First-principles data

O [P42/mnm], at 8 GPa by HSE06+D3 -> largest single-site spin moment (m_max) 0.830 μ_B, optical transition energy (median) 17.51 eV
W-Ni-Al compound WNi4Al [F-43m] by PBEsol (remark: doubtful) -> largest single-site spin moment (m_max) 0.118 μ_B